NH$_{2}$/H-terminated AlN(10$\bar{1}$0) (one NH$_{2}$ on each top-layer Al, one H on each top-layer N), Al atom (in CH6AlN2; bonded to N and C, and to 2 N of the surface) of the adsorbed product of the step N-AlMe2* + N2H4 → N-AlMe(NHNH2)* + CH4 (earlier: AlMe3 monomer binds at N-H and loses Me as CH4), coverage 1.08 per nm² by r²SCAN+rVV10 (remark: the product may have lower forms) -> bond length Al-N 1.85 Å, bond length Al-C 1.99 Å, shortest bond length Al-N (to the surface) 1.92 Å, longest bond length Al-N (to the surface) 1.94 Å, height above the adsorbate-free surface's top heavy atom 0.1 Å